Crystal  Space group  Functional  Result
NaAlSiS4  I-4  r2SCAN, of the electrons alone, at long wavelengths  refractive index 2.038; n$_{max}$ − n$_{min}$ 0.010
orthorhombic LuSeF  Pmmn, #59  r2SCAN, of the electrons alone  n$_{max}$ − n$_{min}$ 0.664; refractive index 2.074